Simulation summary

Rb<sub>2</sub>In<sub>2</sub>As<sub>2</sub>O [C2/m]
functional: SevenNet-l3i5+D3(BJ) (machine-learned potential)
bulk modulus K: 23 GPa